DFT results

At the r2SCAN meta-GGA level, MgRhGe (space group I4/mmm, #139) shows a rhodium 4d occupation number per atom of 8.5, a centre of gravity of the occupied Rh 4d states with respect to the Fermi energy of -2.83 eV, a germanium 4s occupation number per atom of 1.6, a centre of gravity of the occupied Ge 4s states with respect to the Fermi energy of -8.86 eV, a germanium 4p occupation number per atom of 3.3 and a centre of gravity of the occupied Ge 4p states with respect to the Fermi energy of -3.20 eV. At the r2SCAN meta-GGA level, Pd$_4$Au$_3$Sb (space group I4/mmm, #139) shows a palladium 4d occupation number per atom of 9.4, a centre of gravity of the occupied Pd 4d states with respect to the Fermi energy of -2.80 eV, a gold 5d occupation number per atom of 9.7, a centre of gravity of the occupied Au 5d states with respect to the Fermi energy of -4.23 eV, an antimony 5s occupation number per atom of 1.6 and a centre of gravity of the occupied Sb 5s states with respect to the Fermi energy of -10.26 eV. According to r2SCAN meta-GGA, ZrFeSi (space group P4/nmm, #129) has a zirconium 4d occupation number per atom of 3.2, a centre of gravity of the occupied Zr 4d states with respect to the Fermi energy of -2.10 eV, an iron 3d occupation number per atom of 6.8, a centre of gravity of the occupied Fe 3d states with respect to the Fermi energy of -2.73 eV, a silicon 3p occupation number per atom of 3.2 and a centre of gravity of the occupied Si 3p states with respect to the Fermi energy of -3.23 eV. At the r2SCAN meta-GGA level, GdCoIn$_5$ (space group P4/mmm, #123) shows an indium 5s occupation number per atom of 1.1, a centre of gravity of the occupied In 5s states with respect to the Fermi energy of -5.80 eV, an indium 5p occupation number per atom of 2.0 and a centre of gravity of the occupied In 5p states with respect to the Fermi energy of -3.33 eV. At the r2SCAN meta-GGA level, Y$_2$Sc$_3$Ga$_4$ (space group P2$_1$/c, #14) shows a gallium 4p occupation number per atom of 2.6 and a centre of gravity of the occupied Ga 4p states with respect to the Fermi energy of -1.60 eV. According to r2SCAN meta-GGA, Rh$_2$As (space group Fm-3m, #225) has a rhodium 4d occupation number per atom of 8.3, a centre of gravity of the occupied Rh 4d states with respect to the Fermi energy of -2.62 eV, an arsenic 4s occupation number per atom of 1.5, a centre of gravity of the occupied As 4s states with respect to the Fermi energy of -12.65 eV, an arsenic 4p occupation number per atom of 3.3 and a centre of gravity of the occupied As 4p states with respect to the Fermi energy of -5.34 eV. At the r²SCAN+rVV10 level, AgAu$_2$F$_{12}$ (space group P-1, #2) shows a silver 4d occupation number per atom of 9.2, an occupied Ag 4d band center relative to the valence band maximum of -2.32 eV, a gold 5d occupation number per atom of 7.9, an occupied Au 5d band center relative to the valence band maximum of -5.37 eV, a fluorine 2p occupation number per atom of 5.5 and an occupied F 2p band center relative to the valence band maximum of -2.65 eV. At the r2SCAN meta-GGA level, LaRhZn (space group P-62m, #189) shows a zinc 3d occupation number per atom of 10 and a centre of gravity of the occupied Zn 3d states with respect to the Fermi energy of -7.22 eV.